Simulation summary

Compound, Space group, Theory, Result
Cs3Fe2Br9, P6_3/mmc, HSE06, computed direct band gap 2.54 eV
C4H16ClN8NpO6, C2/c, r2SCAN+rVV10, spin splitting between the valence band edges 1.60 eV; width of the fully spin-polarized energy window above the CBM 0.18 eV
C12H22O2, P21, HSE06, computed E_g 5.99 eV
C14H8O3, C2/c, r2SCAN+rVV10, atomic volume 9.2 Å^3/atom
Tl2IrBr2F4, C2/m, r2SCAN+rVV10, minimum iridium–fluorine bond distance d_min 1.94 Å; minimum iridium–bromine bond distance d_min 2.48 Å; minimum thallium–fluorine bond distance d_min 2.84 Å
Sc5RhGa4, P4/mmm, r2SCAN, ρλ figure of merit along the worst transport axis 30.8 ×10⁻¹⁶ Ω m²
TiTa2B4, Immm, r2SCAN, Drude plasma energy ħΩ_p 4.45 eV; square root of the mean-square Fermi velocity 6.56 ×10⁵ m/s; resistivity–mean free path product (ρλ) 17.5 ×10⁻¹⁶ Ω m²; plasma frequency along the direction where it is lowest 4.26 eV; maximum plasma frequency 4.76 eV; ρ_0λ along the best axis 15.1 ×10⁻¹⁶ Ω m²
KMnNpO6, P312, r2SCAN, E_form -2.33 eV/atom
LiMn4O8, P2_12_12_1, r2SCAN+U, average Bader volume of Li 3.1 Å^3; average Bader volume of Mn 7.0 Å^3; average Bader volume of O 13.2 Å^3
YSc5Cu6, Immm, r2SCAN, imaginary part of the dielectric constant due to interband transitions at 0.5 eV 86; imaginary part of the dielectric constant due to interband transitions at 0.75 eV 42; imaginary part of the dielectric constant due to interband transitions at 1 eV 16; imaginary part of the dielectric constant due to interband transitions at 1.25 eV 8.2; imaginary part of the dielectric constant due to interband transitions at 1.5 eV 6.4; imaginary part of the dielectric constant due to interband transitions at 2 eV 7.9
RhCuGa2, Cmme, r2SCAN, modulus of rigidity 80.9 GPa; Young's modulus E 209 GPa; Poisson's ratio 0.29; mass per unit volume 9.46 g/cm³; bulk modulus −V(∂P/∂V) 168 GPa; universal anisotropy factor A_U 0.32
Fe3Co2Rh2, R-3m, r2SCAN, atomic volume 12.5 Å^3/atom